DFT results

Formula  Symmetry  System  Theory  Remark  WF [eV]  experiment
CoSi  P213  (210) surface, outer planes as cut: CoSi/Co/Si/CoSi at depths of 0.0/0.2/0.3/0.4 Å  RPBE//rev-vdW-DF2  not checked against measurements  4.71  CoSi (P213): work function = 4.87 eV (polycrystal)
pristine silver (111) substrate  -  -  PBEsol on r2SCAN+rVV10 geometries  -  4.59  -
TaSi2 (tantalum disilicide)  P6422, #181  (11-21) slab, outer planes as cut: Si/TaSi/Si/TaSi at depths of 0.0/0.1/1.5/1.6 Å  r2SCAN+rVV10//rev-vdW-DF2  not checked against measurements  4.45  TaSi2 (P6222): work function = 4.71 eV (298 K)
TiSi2 (titanium disilicide)  Fddd, #70  (111) slab, outer planes as cut: Ti/Si/Si/Si at depths of 0.0/0.3/1.3/1.5 Å, axes: 4.8 × 8.3 × 8.5 Å  rev-vdW-DF2  not checked against measurements  3.61  TiSi2 (Fddd): work function = 3.95 eV
Mo5Si3 (pentamolybdenum trisilicide)  I4/mcm, #140  (101) slab, outer planes as cut: Mo/MoSi/Mo/Si at depths of 0.0/0.1/0.2/0.5 Å, axes: 9.7 × 9.7 × 4.9 Å  rev-vdW-DF2  not checked against measurements  4.37  -
graphene  -  -  r2SCAN+rVV10  -  4.27  -
TiN(111), with a full layer of NH in the places of the next N  -  -  r2SCAN+rVV10  an idealized termination  2.49  -
Cu(100) with Pb in a quarter of its top layer  -  -  RPBE  the added element's arrangement is assumed  3.84  -